Computed values

formula  space group  case  method  remark  result  experimental value
monoclinic SbPO4  P2_1/m, No. 11  -  HSE06  -  computed band gap 5.23 eV  -
northupite (Na3Mg(CO3)2Cl)  -  -  r2SCAN  without LO-TO splitting  highest-frequency Γ mode without LO–TO splitting 1565 cm⁻¹  -
Cs2PdI4  P4/mmm  -  r²SCAN+rVV10  -  V/N 49.0 Å^3/atom  -
orthorhombic RbAuS  Cmcm, No. 63  -  r2SCAN  -  optical dielectric constant 4.16; lowest zone-centre optical mode frequency 34 cm⁻¹; maximum zone-center phonon frequency with LO-TO splitting 340 cm⁻¹  -
tetragonal IrAl2Ge3  I4cm, No. 108  -  PBEsol  -  computed band gap 0.00 eV  -
monoclinic LaLuAl2O6  P2_1/m, No. 11  -  r2SCAN  -  K0 203 GPa  -
tetragonal YSeS  P4/nmm, No. 129  -  r2SCAN  -  minimum principal-axis plasma energy ħω_p,min 0.79 eV; solar-weighted absorptance of a planar surface 43 %; light transmittance τv of a layer of thickness 200 nm under daylight illumination 10 %  -
CuSe  F-43m  -  r²SCAN+rVV10  -  formation enthalpy -0.17 eV/atom  CuSe (P63/mmc): formation enthalpy = -39.5 kJ/mol, or -0.205 eV/atom (298 K)
monoclinic Na2BeI4  P2_1, No. 4  -  r²SCAN+rVV10  -  ρ_calc 4.07 g/cm3; ΔE vs. competing phases 38 meV/atom; E_coh 2.79 eV/atom  -
xenotime YPO4  -  temperature: 600  r2SCAN  -  four-phonon scattering rate of heat-carrying phonons normalized to their total rate at 600 K (Boltzmann equation, r2SCAN functional) 12 %; MFP below which phonons contribute 50% of κ_lat at 600 K (r²SCAN, BTE) 19.5 nm  -
trigonal Sr3CaNb2O9  P-3c1, No. 165  -  r2SCAN  -  net magnetization 0.00 μB per atom  -
rhombohedral Mg2Cu3Zn  R-3m, No. 166  -  PBE  -  computed band gap 0.00 eV  -